compound, symmetry, functional, band edge's slope at 300 K (valence edge at a fixed lattice) [meV/K], band edge's zero point shift (valence edge at a fixed lattice) [meV], band edge's shift at 300 K (valence edge at a fixed lattice) [meV]
Cu2S2SiTe2Zn, C2, r2SCAN, 0.03, 16, 19